First-principles data

| Crystal | Symmetry | Case | Theory | Remark | Result |
|---|---|---|---|---|---|
| cubic Cu₃Al | Pm3̄n | Ge_Al center, site fraction 1/8 | r2SCAN | - | density of states within about 0.4 eV of the Fermi level 0.240 states/eV per atom |
| cubic LaSc₂O₄ | Fd3̄m | Oᵢ⁰ center, 56-atom host supercell | HSE12s | - | density of states within about 0.4 eV of the Fermi level 0.080 states/eV per atom |
| tetragonal Mg₂Pd₈Zn | P4/mmm | Au_Mg center, 25% Au-doped | optPBE-vdW | - | density of states within about 0.4 eV of the Fermi level 0.815 states/eV per atom |
| Ti5Sn3 | P63/mcm | - | r2SCAN | - | density of states within about 0.4 eV of the Fermi level 0.830 states/eV per atom |
| rhombohedral Mg₂YPd₄Zn | R3̄m | - | PBEsol | - | density of states within about 0.4 eV of the Fermi level 0.428 states/eV per atom |
| tetragonal MoRu₄Al₃ | I4/mmm | V_Mo⁰ center, 32-atom host supercell | r2SCAN+SOC | doubtful | density of states within about 0.4 eV of the Fermi level 0.616 states/eV per atom |
| rhombohedral CoPdSi₄ | R3̄m | - | AM05 | - | density of states within about 0.4 eV of the Fermi level 0.205 states/eV per atom |
| Ag2SbTe2Se | Cm | neutral Se-on-Ag antisite, 36-atom cell | HSE12s | doubtful: the average over energy may be far from the value at the Fermi level itself, and can even change the other way | density of states within about 0.4 eV of the Fermi level 0.484 states/eV per atom |
| monoclinic RuCo₂PtAl₄ | C2/m | - | MS-PBEl | - | density of states within about 0.4 eV of the Fermi level 0.325 states/eV per atom |
| Nb3In | Pm-3n | Na substituting for In, 1 in 8 | PBEsol | - | density of states within about 0.4 eV of the Fermi level 1.296 states/eV per atom |
| trigonal Hf₃Ta₂NbN₆ | P3m1 | O_N center (site 4 of 6), site fraction 1/24 | HSE06 | - | density of states within about 0.4 eV of the Fermi level 0.233 states/eV per atom |
| tetragonal CaYSn₂ | P4/mmm | Ge_Sn center, site fraction 1/16 | HSE06 | - | density of states within about 0.4 eV of the Fermi level 0.483 states/eV per atom |
| tetragonal BaRh₂P₂ | I4/mmm | V_Ba⁰ center, 25-atom host supercell | vdW-DF3-opt1 | - | density of states within about 0.4 eV of the Fermi level 0.623 states/eV per atom |
| cubic NbFeIrAl | F4̄3m | V_Ir⁰ center, 32-atom host supercell | SCAN+rVV10 | - | density of states within about 0.4 eV of the Fermi level 0.401 states/eV per atom; spin polarisation near the Fermi level 62.46 %; net spin moment of the cell 4.974 μB; largest spin moment on one atom 1.360 μB |
| Mn2FeSi | I4/mmm | neutral Mn vacancy (next to 4 Fe and 4 Mn), 32-atom cell | r2SCAN-L | - | density of states within about 0.4 eV of the Fermi level 0.958 states/eV per atom; spin polarisation near the Fermi level 8.49 %; net spin moment of the cell 51.17 μB; largest spin moment on one atom 2.988 μB |
| monoclinic La₆P₅S | C2/m | - | optB88-vdW | - | density of states within about 0.4 eV of the Fermi level 0.216 states/eV per atom |
| Ru2Ni5Ge2Si2 | P3m1 | neutral Ni vacancy (next to 3 Ge, 5 Ni, 3 Ru and 3 Si), 33-atom cell | AM05 | - | density of states within about 0.4 eV of the Fermi level 0.624 states/eV per atom |
| hexagonal LaPdNi₃B | P6/mmm | Mn_Ni center, site fraction 1/18 | r2SCAN | - | density of states within about 0.4 eV of the Fermi level 0.468 states/eV per atom; spin polarisation near the Fermi level -6.33 %; net spin moment of the cell 3.111 μB; largest spin moment on one atom 3.349 μB |
| orthorhombic Y₃Si | Pnma | V_Y⁰ center (14-fold site), 32-atom host supercell | r2SCAN+rVV10 | - | density of states within about 0.4 eV of the Fermi level 1.141 states/eV per atom |
| trigonal Cr₂TiW₂N₅ | P3m1 | V_W⁰ center (site 1 of 2), 40-atom host supercell | vdW-DF2 | - | density of states within about 0.4 eV of the Fermi level 0.765 states/eV per atom; spin polarisation near the Fermi level 0.16 %; net spin moment of the cell 0.236 μB; largest spin moment on one atom 0.149 μB |
| L12 FePd₃ | Pm3̄m | Re_Pd center, site fraction 1/24 | WC | doubtful | density of states within about 0.4 eV of the Fermi level 0.959 states/eV per atom; spin polarisation near the Fermi level -43.13 %; net spin moment of the cell 30.68 μB; largest spin moment on one atom 3.234 μB |
| hexagonal Ti₃Sn | - | Al_Sn center, site fraction 1/6 | r2SCAN+SOC | - | density of states within about 0.4 eV of the Fermi level 1.047 states/eV per atom |
| trigonal MgLaIr₂Ge₂ | P3̄m1 | Ba_La center, site fraction 1/6 | SCAN+rVV10 | - | density of states within about 0.4 eV of the Fermi level 0.480 states/eV per atom |
| cubic RhPd₃ | Pm3̄m | - | HSE06 | - | density of states within about 0.4 eV of the Fermi level 1.053 states/eV per atom |